r²SCAN+rVV10 shifted to the HSE06 gap predicts that CsLiNd2S4 (Cmcm) (remark: 4f levels left out) has a computed onset energy in excess of the band gap Eg of 0.44 eV, a direct absorption edge (α = 10 μm⁻¹) of 3.51 eV, an absorption coefficient at 589 nm from direct transitions of 0.00 per μm and a limiting efficiency of a 0.5-micrometre-thick solar cell based on the direct absorption spectrum of 3.5 %.